First-principles data

chromium(III) vanadate (#63) (temperature: 300, grain: 50) was studied in Boltzmann equation in PET-OMat, on a structure that the potential relaxed and DFT didn't, where its mean phonon thermal conductivity κph at 300 K from the Peierls-Boltzmann equation with a learned interatomic potential equals 23.12 W/m·K, its lattice thermal conductivity (LTC) along the highest-LTC direction, MLFF-based BTE, 300 K equals 24.71 W/m·K, its lowest principal lattice thermal conductivity (LTC) at 300 K from a phonon BTE calculation with a machine learning potential (MLP) equals 21.17 W/m·K, its max/min LTC anisotropy at 300 K (MLIP-BTE) equals 1.17, its mean phonon thermal conductivity κph at 300 K for isotopically pure material (Boltzmann transport, machine-learned force field) equals 23.24 W/m·K and its average fractional linewidth Γ/ω at T = 300 K from the phonon BTE with an ML potential equals 0.71 %.
CaGeN (#129) (temperature: 300) was studied in Boltzmann equation in PET-MAD, on a structure that the potential relaxed and DFT didn't (remark: without scattering by electrons; metallic, and in good metals electrons carry most of the heat; the lattice part leaves out scattering by electrons, so may be too high), where its mean phonon thermal conductivity κph at 300 K from the Peierls-Boltzmann equation with a learned interatomic potential equals 6.39 W/m·K, its lattice thermal conductivity (LTC) along the highest-LTC direction, MLFF-based BTE, 300 K equals 6.43 W/m·K, its lowest principal lattice thermal conductivity (LTC) at 300 K from a phonon BTE calculation with a machine learning potential (MLP) equals 6.31 W/m·K, its max/min LTC anisotropy at 300 K (MLIP-BTE) equals 1.02, its mean phonon thermal conductivity κph at 300 K for isotopically pure material (Boltzmann transport, machine-learned force field) equals 6.67 W/m·K and its κL along a at 300 K (MLIP, BTE) equals 6.43 W/m·K.
Within Boltzmann equation in PET-MAD, on a structure that the potential relaxed and DFT didn't, ordered CdSe0.75S0.25 (#31) (temperature: 300) is found to have a mean phonon thermal conductivity κph at 300 K from the Peierls-Boltzmann equation with a learned interatomic potential of 6.45 W/m·K, a lattice thermal conductivity (LTC) along the highest-LTC direction, MLFF-based BTE, 300 K of 7.06 W/m·K, a lowest principal lattice thermal conductivity (LTC) at 300 K from a phonon BTE calculation with a machine learning potential (MLP) of 5.48 W/m·K, a max/min LTC anisotropy at 300 K (MLIP-BTE) of 1.29, a mean phonon thermal conductivity κph at 300 K for isotopically pure material (Boltzmann transport, machine-learned force field) of 6.64 W/m·K and an average fractional linewidth Γ/ω at T = 300 K from the phonon BTE with an ML potential of 3.10 %.
Y2O2(O2) (#12) (temperature: 300) was studied in Boltzmann equation in PET-MAD, on a structure that the potential relaxed and DFT didn't, where its mean phonon thermal conductivity κph at 300 K from the Peierls-Boltzmann equation with a learned interatomic potential equals 17.06 W/m·K, its lattice thermal conductivity (LTC) along the highest-LTC direction, MLFF-based BTE, 300 K equals 18.71 W/m·K, its lowest principal lattice thermal conductivity (LTC) at 300 K from a phonon BTE calculation with a machine learning potential (MLP) equals 14.43 W/m·K, its max/min LTC anisotropy at 300 K (MLIP-BTE) equals 1.30, its mean phonon thermal conductivity κph at 300 K for isotopically pure material (Boltzmann transport, machine-learned force field) equals 17.07 W/m·K and its average fractional linewidth Γ/ω at T = 300 K from the phonon BTE with an ML potential equals 1.17 %.
manganese titanium oxide (Mn2TiO6) (#162) (temperature: 300) was studied in Boltzmann equation in PET-OMat, on a structure that the potential relaxed and DFT didn't (remark: without scattering by spins), where its mean phonon thermal conductivity κph at 300 K from the Peierls-Boltzmann equation with a learned interatomic potential equals 9.17 W/m·K, its lattice thermal conductivity (LTC) along the highest-LTC direction, MLFF-based BTE, 300 K equals 9.89 W/m·K, its lowest principal lattice thermal conductivity (LTC) at 300 K from a phonon BTE calculation with a machine learning potential (MLP) equals 7.72 W/m·K, its max/min LTC anisotropy at 300 K (MLIP-BTE) equals 1.28, its mean phonon thermal conductivity κph at 300 K for isotopically pure material (Boltzmann transport, machine-learned force field) equals 9.21 W/m·K and its κL along a at 300 K (MLIP, BTE) equals 9.89 W/m·K.
Within Boltzmann equation in PET-MAD, on a structure that the potential relaxed and DFT didn't, ZnGaAsS (#160) (temperature: 300, grain: 20) is found to have a mean phonon thermal conductivity κph at 300 K from the Peierls-Boltzmann equation with a learned interatomic potential of 19.44 W/m·K, a lattice thermal conductivity (LTC) along the highest-LTC direction, MLFF-based BTE, 300 K of 19.46 W/m·K, a lowest principal lattice thermal conductivity (LTC) at 300 K from a phonon BTE calculation with a machine learning potential (MLP) of 19.42 W/m·K, a max/min LTC anisotropy at 300 K (MLIP-BTE) of 1.00, a mean phonon thermal conductivity κph at 300 K for isotopically pure material (Boltzmann transport, machine-learned force field) of 20.02 W/m·K and an average fractional linewidth Γ/ω at T = 300 K from the phonon BTE with an ML potential of 1.32 %.
MgScBO4 (#62) (temperature: 300) was studied in Boltzmann equation in PET-MAD, on a structure that the potential relaxed and DFT didn't, where its mean phonon thermal conductivity κph at 300 K from the Peierls-Boltzmann equation with a learned interatomic potential equals 5.14 W/m·K, its lattice thermal conductivity (LTC) along the highest-LTC direction, MLFF-based BTE, 300 K equals 7.63 W/m·K, its lowest principal lattice thermal conductivity (LTC) at 300 K from a phonon BTE calculation with a machine learning potential (MLP) equals 3.78 W/m·K, its max/min LTC anisotropy at 300 K (MLIP-BTE) equals 2.02, its mean phonon thermal conductivity κph at 300 K for isotopically pure material (Boltzmann transport, machine-learned force field) equals 5.21 W/m·K and its average fractional linewidth Γ/ω at T = 300 K from the phonon BTE with an ML potential equals 2.77 %.
MnBO3 (#15) (temperature: 300) was studied in Boltzmann equation in PET-OMat, on a structure that the potential relaxed and DFT didn't (remark: without scattering by spins), where its mean phonon thermal conductivity κph at 300 K from the Peierls-Boltzmann equation with a learned interatomic potential equals 12.25 W/m·K, its lattice thermal conductivity (LTC) along the highest-LTC direction, MLFF-based BTE, 300 K equals 16.12 W/m·K, its lowest principal lattice thermal conductivity (LTC) at 300 K from a phonon BTE calculation with a machine learning potential (MLP) equals 6.74 W/m·K, its max/min LTC anisotropy at 300 K (MLIP-BTE) equals 2.39, its mean phonon thermal conductivity κph at 300 K for isotopically pure material (Boltzmann transport, machine-learned force field) equals 12.34 W/m·K and its κL along a at 300 K (MLIP, BTE) equals 9.91 W/m·K.
Within Boltzmann equation in PET-MAD, on a structure that the potential relaxed and DFT didn't, BeAl2SiN4 (#82) (temperature: 300) is found to have a mean phonon thermal conductivity κph at 300 K from the Peierls-Boltzmann equation with a learned interatomic potential of 125.68 W/m·K, a lattice thermal conductivity (LTC) along the highest-LTC direction, MLFF-based BTE, 300 K of 131.71 W/m·K, a lowest principal lattice thermal conductivity (LTC) at 300 K from a phonon BTE calculation with a machine learning potential (MLP) of 113.63 W/m·K, a max/min LTC anisotropy at 300 K (MLIP-BTE) of 1.16, a mean phonon thermal conductivity κph at 300 K for isotopically pure material (Boltzmann transport, machine-learned force field) of 127.00 W/m·K and an average fractional linewidth Γ/ω at T = 300 K from the phonon BTE with an ML potential of 0.21 %.
Within Boltzmann equation in PET-MAD, on a structure that the potential relaxed and DFT didn't, Rb3Se2S (P-62m) (temperature: 300) is found to have a mean phonon thermal conductivity κph at 300 K from the Peierls-Boltzmann equation with a learned interatomic potential of 0.84 W/m·K, a lattice thermal conductivity (LTC) along the highest-LTC direction, MLFF-based BTE, 300 K of 0.86 W/m·K, a lowest principal lattice thermal conductivity (LTC) at 300 K from a phonon BTE calculation with a machine learning potential (MLP) of 0.81 W/m·K, a max/min LTC anisotropy at 300 K (MLIP-BTE) of 1.06, a mean phonon thermal conductivity κph at 300 K for isotopically pure material (Boltzmann transport, machine-learned force field) of 0.87 W/m·K and an average fractional linewidth Γ/ω at T = 300 K from the phonon BTE with an ML potential of 5.00 %.
Mg2GaPN4 (#7) (temperature: 300) was studied in Boltzmann equation in PET-MAD, on a structure that the potential relaxed and DFT didn't, where its mean phonon thermal conductivity κph at 300 K from the Peierls-Boltzmann equation with a learned interatomic potential equals 38.00 W/m·K, its lattice thermal conductivity (LTC) along the highest-LTC direction, MLFF-based BTE, 300 K equals 40.11 W/m·K, its lowest principal lattice thermal conductivity (LTC) at 300 K from a phonon BTE calculation with a machine learning potential (MLP) equals 35.12 W/m·K, its max/min LTC anisotropy at 300 K (MLIP-BTE) equals 1.14, its mean phonon thermal conductivity κph at 300 K for isotopically pure material (Boltzmann transport, machine-learned force field) equals 39.05 W/m·K and its average fractional linewidth Γ/ω at T = 300 K from the phonon BTE with an ML potential equals 0.57 %.
CuCo2(PO4)2 (#2) (temperature: 300) was studied in Boltzmann equation in PET-OMat, on a structure that the potential relaxed and DFT didn't (remark: without scattering by spins), where its mean phonon thermal conductivity κph at 300 K from the Peierls-Boltzmann equation with a learned interatomic potential equals 6.41 W/m·K, its lattice thermal conductivity (LTC) along the highest-LTC direction, MLFF-based BTE, 300 K equals 8.07 W/m·K, its lowest principal lattice thermal conductivity (LTC) at 300 K from a phonon BTE calculation with a machine learning potential (MLP) equals 4.48 W/m·K, its max/min LTC anisotropy at 300 K (MLIP-BTE) equals 1.80, its mean phonon thermal conductivity κph at 300 K for isotopically pure material (Boltzmann transport, machine-learned force field) equals 6.42 W/m·K and its κL along a at 300 K (MLIP, BTE) equals 7.88 W/m·K.
Within Boltzmann equation in PET-MAD, on a structure that the potential relaxed and DFT didn't, zinc monosulfide (#216) (temperature: 300) is found to have a mean phonon thermal conductivity κph at 300 K from the Peierls-Boltzmann equation with a learned interatomic potential of 44.33 W/m·K, a lattice thermal conductivity (LTC) along the highest-LTC direction, MLFF-based BTE, 300 K of 44.33 W/m·K, a lowest principal lattice thermal conductivity (LTC) at 300 K from a phonon BTE calculation with a machine learning potential (MLP) of 44.33 W/m·K, a max/min LTC anisotropy at 300 K (MLIP-BTE) of 1.00, a mean phonon thermal conductivity κph at 300 K for isotopically pure material (Boltzmann transport, machine-learned force field) of 50.85 W/m·K and an average fractional linewidth Γ/ω at T = 300 K from the phonon BTE with an ML potential of 1.84 %. Measurements on it find a thermal conductivity of 0.26 W/(cm K) (zincblende, 300 K).
manganese niobium oxide (Mn3Nb6O11) (#164) (temperature: 300, grain: 50) was studied in Boltzmann equation in PET-OMat, on a structure that the potential relaxed and DFT didn't (remark: without scattering by spins), where its mean phonon thermal conductivity κph at 300 K from the Peierls-Boltzmann equation with a learned interatomic potential equals 10.62 W/m·K, its lattice thermal conductivity (LTC) along the highest-LTC direction, MLFF-based BTE, 300 K equals 11.03 W/m·K, its lowest principal lattice thermal conductivity (LTC) at 300 K from a phonon BTE calculation with a machine learning potential (MLP) equals 9.80 W/m·K, its max/min LTC anisotropy at 300 K (MLIP-BTE) equals 1.13, its mean phonon thermal conductivity κph at 300 K for isotopically pure material (Boltzmann transport, machine-learned force field) equals 10.70 W/m·K and its κL along a at 300 K (MLIP, BTE) equals 11.03 W/m·K.
CdSnF6 (R-3) (temperature: 300) was studied in Boltzmann equation in PET-MAD, on a structure that the potential relaxed and DFT didn't, where its mean phonon thermal conductivity κph at 300 K from the Peierls-Boltzmann equation with a learned interatomic potential equals 2.41 W/m·K, its lattice thermal conductivity (LTC) along the highest-LTC direction, MLFF-based BTE, 300 K equals 2.98 W/m·K, its lowest principal lattice thermal conductivity (LTC) at 300 K from a phonon BTE calculation with a machine learning potential (MLP) equals 2.12 W/m·K, its max/min LTC anisotropy at 300 K (MLIP-BTE) equals 1.41, its mean phonon thermal conductivity κph at 300 K for isotopically pure material (Boltzmann transport, machine-learned force field) equals 2.41 W/m·K and its average fractional linewidth Γ/ω at T = 300 K from the phonon BTE with an ML potential equals 5.18 %.
Within Boltzmann equation in PET-OMat, on a structure that the potential relaxed and DFT didn't, alpha-manganese(II) molybdate (temperature: 300) (remark: without scattering by spins) is found to have a mean phonon thermal conductivity κph at 300 K from the Peierls-Boltzmann equation with a learned interatomic potential of 1.34 W/m·K, a lattice thermal conductivity (LTC) along the highest-LTC direction, MLFF-based BTE, 300 K of 1.45 W/m·K, a lowest principal lattice thermal conductivity (LTC) at 300 K from a phonon BTE calculation with a machine learning potential (MLP) of 1.26 W/m·K, a max/min LTC anisotropy at 300 K (MLIP-BTE) of 1.15, a mean phonon thermal conductivity κph at 300 K for isotopically pure material (Boltzmann transport, machine-learned force field) of 1.34 W/m·K and a κL along a at 300 K (MLIP, BTE) of 1.37 W/m·K.